When a Ti atom (bonded to 1 H at 1.85 Å and 5 N at 2.01 to 2.18 Å; bonded to the added H; in the electrode's outer plane) at interstitial H (1.7 Å into the monoclinic HfO2(010) from the electrode's outer plane) in a stack of (010)-oriented monoclinic HfO2 between two (001)-oriented TiN electrodes is calculated with LAK ΔSCF on r2SCAN geometries (remark: atoms' shifts narrowly missed their lab check; one small model of the interface; the stack has a lower, rebuilt form; includes a wider rearrangement of the stack; atoms move off their sites), the Ti 2p core-level shift relative to the same atom in the defect-free structure is -0.15 eV.

We ran r2SCAN ΔSCF on the F(O) defect in rutile titania (charge +1, atom: Ti with 5 O at 1.84 to 1.94 Å and 1 F at 2.11 Å, 2.1 Å from the defect) (remark: such values missed their lab check, which had only other elements) and found that its ΔEB(Ti 2p) relative to the perfect crystal is -0.05 eV, its Ti 2p BE shift due to initial-state effects, relative to the perfect lattice is -0.10 eV and its final-state term of the Ti 2p CLS (referenced to the defect-free bulk) is 0.05 eV.